{"formula": "Pd adatom on a free-standing 1H-WSe2 monolayer containing a single top-layer Se vacancy", "case": "where it lands from above", "xc": "r2SCAN+rVV10", "remark": "this method missed its lab check", "z coordinate relative to the sheet's mid-plane [angstrom]": 1.86}
{"formula": "Pd/1T-SnS2 monolayer with one upper-face S monovacancy (one Pd atom, no substrate)", "case": "at the transition state for passing through", "xc": "r2SCAN+rVV10", "z coordinate relative to the sheet's mid-plane [angstrom]": 0.44, "Bader charge on the Pd atom [e]": -0.28, "local magnetic moment on the Pd atom from Hirshfeld partitioning [μB]": 0.00, "total magnetic moment [μB]": 0, "shortest Pd-Sn distance [angstrom]": 2.49, "shortest Pd-S distance [angstrom]": 2.61}